- amorphous HfO$_{2}$-Y$_{2}$O$_{3}$-Ta$_{2}$O$_{5}$ (21.8 mol% Y$_{2}$O$_{3}$ and 6.4 mol% Ta$_{2}$O$_{5}$, balance HfO$_{2}$): DFT-r2SCAN (remark: a learned potential made the glass) static relative permittivity ε$_{r}$ 21.6
- amorphous Hf$_{0.55}$Zr$_{0.45}$O$_{2}$: r2SCAN+rVV10 (remark: a learned potential made the glass) mass density ρ$_{m}$ 7.589 g/cm³, Young modulus 146 GPa, mean cationic coordination number ⟨CN⟩ 6.43, mean bond length 2.113 Å, per-atom formation energy -3.70 eV per atom
- amorphous Bi$_{2}$O$_{3}$-PbO (37.9 mol% Bi$_{2}$O$_{3}$, balance PbO): r2SCAN+rVV10 (remark: a learned potential made the glass) mass density ρ$_{m}$ 8.231 g/cm³, Young modulus 30.4 GPa, mean cationic coordination number ⟨CN⟩ 4.37, mean bond length 2.275 Å, per-atom formation energy -1.22 eV per atom
- amorphous HfO$_{2}$-Al$_{2}$O$_{3}$-SiO$_{2}$-ZrO$_{2}$ (20.3 mol% SiO$_{2}$, 16.9 mol% ZrO$_{2}$ and 13 mol% Al$_{2}$O$_{3}$, balance HfO$_{2}$): r2SCAN+rVV10 (remark: a learned potential made the glass) mass density ρ$_{m}$ 6.309 g/cm³, Young modulus 132 GPa, mean cationic coordination number ⟨CN⟩ 5.48, mean bond length 1.990 Å, per-atom formation energy -3.45 eV per atom
- amorphous Ge42Ga19Ag5Se34: r2SCAN+rVV10 (remark: a learned potential made the glass) mass density ρ$_{m}$ 5.258 g/cm³, Young modulus 54.4 GPa, average coordination number 3.71, mean bond length 2.517 Å, per-atom formation energy -0.122 eV per atom
- amorphous SiO$_{2}$-CaO-ZrO$_{2}$ (33 mol% CaO and 9 mol% ZrO$_{2}$, balance SiO$_{2}$): r2SCAN+rVV10 (remark: a learned potential made the glass) mass density ρ$_{m}$ 2.971 g/cm³, Young modulus 73.9 GPa, mean cationic coordination number ⟨CN⟩ 4.92, mean bond length 2.007 Å, per-atom formation energy -3.19 eV per atom
- amorphous In$_{2}$O$_{3}$-SnO$_{2}$-WO$_{3}$ (31.2 mol% SnO$_{2}$ and 27 mol% WO$_{3}$, balance In$_{2}$O$_{3}$): r2SCAN+rVV10 (remark: a learned potential made the glass) mass density ρ$_{m}$ 7.005 g/cm³, Young modulus 108 GPa, mean cationic coordination number ⟨CN⟩ 5.74, mean bond length 2.089 Å, per-atom formation energy -1.90 eV per atom
- amorphous As29Ge27Te44: r2SCAN with HSE06's shift (remark: a learned potential made the glass; this method failed a lab check: Tauc gap, between like materials) calculated Tauc optical gap 0.602 eV
- amorphous Y$_{2}$O$_{3}$-doped TiO$_{2}$ (22 mol% Y$_{2}$O$_{3}$): DFT-r2SCAN (remark: a learned potential made the glass) static relative permittivity ε$_{r}$ 23.9
- amorphous La$_{0.47}$Sc$_{0.3}$Al$_{0.23}$O$_{x}$N$_{y}$ (N/(N+O) = 0.5): DFT-r2SCAN (remark: a learned potential made the glass) static relative permittivity ε$_{r}$ 25.2
- amorphous Hf62La22Zr16 oxynitride with 11% N: DFT-r2SCAN (remark: a learned potential made the glass) static relative permittivity ε$_{r}$ 23.3
- amorphous In64Sn29Zr7 oxide: r2SCAN+rVV10 (remark: a learned potential made the glass) mass density ρ$_{m}$ 6.698 g/cm³, Young modulus 118 GPa, mean cationic coordination number ⟨CN⟩ 5.73, mean bond length 2.130 Å, per-atom formation energy -1.92 eV per atom